Relaxed structures from a DFT study of the aqueous equilibrium [Ca(C3H3O4)(H2O)6]⁺ + H2O ⇌ [Ca(C3H2O4)(H2O)7] + H⁺; ligand, in any protonation state: malonate

They can include metastable forms and fragments. Learned potentials proposed many of the starting structures.

A dissolved species (3 C, 1 Ca, 15 H and 10 O atoms, charge +1, singlet), relaxed in B3LYP-D4 in a continuum of water:
29
pbc="F F F"
Ca 0.69 -0.748 -0.061
O -1.401 0.645 0.35
C -0.862 1.66 -0.202
O 0.312 1.623 -0.645
C -1.661 2.948 -0.34
C -3.054 3 0.267
O -3.721 4.024 0.242
O -3.521 1.894 0.816
H -1.761 3.174 -1.415
H -1.073 3.778 0.08
O -0.859 -1.443 -1.828
O 1.958 -2.788 0.182
O 1.907 -0.851 -2.209
O -0.79 -2.328 1.135
O 2.98 0.193 0.226
O 0.898 -0.122 2.297
H -2.792 1.182 0.737
H -0.571 -1.954 -2.6
H -1.733 -1.796 -1.601
H 2.84 -2.941 -0.19
H 1.879 -3.402 0.928
H 2.735 -0.348 -2.17
H 1.499 -0.608 -3.054
H -0.967 -3.196 0.74
H -1.663 -1.987 1.384
H 3.058 1.146 0.392
H 3.602 -0.219 0.845
H 0.309 -0.488 2.974
H 1.765 -0.047 2.724

A dissolved species (3 C, 1 Ca, 13 H and 9 O atoms, charge +1, singlet), relaxed in B3LYP-D4 in a continuum of water:
26
pbc="F F F"
Ca -0.285 1.158 0.208
O 0.34 -0.971 1.296
C 1.185 -1.206 0.385
O 1.597 -0.302 -0.398
C 1.653 -2.636 0.167
C 0.746 -3.366 -0.796
O -0.221 -2.884 -1.363
O 1.116 -4.631 -0.976
H 2.671 -2.658 -0.252
H 1.664 -3.197 1.113
O -1.969 0.942 1.899
O -1.355 -0.312 -1.36
O -1.919 2.804 -0.431
O 0.878 2.51 -1.401
O 0.896 2.471 1.824
H 0.511 -5.069 -1.605
H -1.981 0.245 2.572
H -2.611 1.605 2.195
H -1.019 -1.235 -1.396
H -2.317 -0.375 -1.459
H -2.856 2.784 -0.186
H -1.873 3.34 -1.238
H 0.752 3.458 -1.561
H 1.784 2.317 -1.685
H 1.757 2.887 1.665
H 0.855 2.32 2.782

A dissolved species (3 C, 1 Ca, 17 H and 11 O atoms, charge +1, singlet), relaxed in B3LYP-D4 in a continuum of water:
32
pbc="F F F"
Ca -1.085 -0.208 -0.468
O 0.442 0.085 1.436
C 1.525 -0.484 1.748
O 1.781 -1.699 1.547
C 2.624 0.374 2.393
C 3.666 0.809 1.392
O 4.864 0.659 1.529
O 3.142 1.414 0.313
H 2.174 1.286 2.816
H 3.131 -0.188 3.185
O 1.105 0.24 -1.448
O -0.616 2.229 0.26
O -2.615 1.233 -1.712
O -1.028 -1.132 -2.777
O -3.116 -1.629 -0.843
O -0.339 -2.453 0.092
O -2.532 0.131 1.481
H 3.862 1.699 -0.283
H 1.277 0.483 -2.369
H 1.79 0.686 -0.919
H 0.031 1.842 0.886
H -0.09 2.77 -0.348
H -2.85 1.067 -2.637
H -2.558 2.197 -1.63
H -0.218 -1.53 -3.131
H -1.719 -1.8 -2.91
H -3.993 -1.216 -0.84
H -3.218 -2.433 -0.31
H -0.117 -3.094 -0.599
H 0.492 -2.322 0.629
H -2.314 0.818 2.129
H -3.496 0.165 1.389

A dissolved species with 12 outer waters (3 C, 1 Ca, 39 H and 22 O atoms, charge +1, singlet), relaxed in B3LYP-D4 in a continuum of water:
65
pbc="F F F"
Ca -0.184 -0.032 -0.42
O -2.311 1.239 -0.251
C -1.77 2.384 -0.121
O -0.532 2.536 -0.258
C -2.641 3.589 0.192
C -4.084 3.337 0.6
O -4.784 4.233 1.049
O -4.564 2.12 0.424
H -2.671 4.217 -0.716
H -2.157 4.203 0.964
O -1.903 -1.336 -1.736
O 1.265 -2.014 -0.734
O 0.252 0.617 -2.698
O -1.052 -1.88 1.108
O 2.123 0.893 -0.301
O 0.011 0.568 2.003
H -3.797 1.53 0.105
H -1.64 -2.283 -1.68
H -2.787 -1.29 -1.291
H 2.087 -1.999 -1.283
H 1.55 -2.314 0.157
H 1.175 0.668 -3.017
H -0.3 0.265 -3.432
H -1.276 -2.671 0.589
H -1.89 -1.611 1.562
H 2.128 1.832 -0.011
H 2.638 0.404 0.393
H 0.001 -0.236 2.545
H 0.8 1.074 2.331
O 2.258 1.842 2.868
H 2.247 2.533 2.172
H 2.847 1.141 2.52
O -0.786 -3.781 -1.167
H -0.659 -4.549 -1.743
H 0.081 -3.313 -1.129
O 1.789 3.499 0.673
H 2.131 4.303 0.256
H 0.858 3.395 0.366
O 3.4 -0.484 1.672
H 2.749 -1.192 1.87
H 4.123 -0.932 1.168
O 5.223 -1.794 0.092
H 6.037 -1.309 -0.113
H 4.728 -1.841 -0.76
O -3.37 -0.912 2.176
H -3.814 -1.368 2.907
H -3.117 -0.016 2.524
O 3.051 0.658 -2.81
H 2.835 0.842 -1.857
H 3.679 1.341 -3.087
O -4.301 -1.187 -0.422
H -4.817 -2.006 -0.463
H -4.051 -1.087 0.527
O 1.483 -2.516 2.007
H 0.511 -2.389 1.918
H 1.611 -3.387 2.411
O 3.611 -1.894 -2.147
H 3.526 -0.991 -2.547
H 3.775 -2.506 -2.88
O -1.708 -0.472 -4.304
H -1.902 -0.878 -3.422
H -1.483 -1.216 -4.883
O -2.409 1.509 2.963
H -1.499 1.293 2.649
H -2.324 1.619 3.922
